DFT results

| compound | symmetry | system | theory | remark | specific surface energy [J/m^2] | lab value |
|---|---|---|---|---|---|---|
| rutile titanium dioxide(001) surface | - | 5.9 Å thick | DFT (PBEsol) | - | 1.11 | TiO2 (rutile, P42/mnm): mean surface energy 2.2 J/m² (anhydrous surface) |
| trigonal InGa<sub>2</sub>As<sub>2</sub>Sb(11-20) surface | P3m1, no. 156 | 8.5 Å thick | PET-MAD-S 1.6+D3(BJ) (machine-learned potential) | - | 0.58 | - |
| trigonal CdHgS<sub>2</sub>(11-20) surface | P3m1, no. 156 | 8.3 Å thick | DFT (PBE) | - | 0.23 | - |
| B2 IrAl | Pm-3m | (110) surface, 19.0 Å film | DFT (LDA) | doubtful: it includes the strain energy of another functional's geometry | 2.09 | - |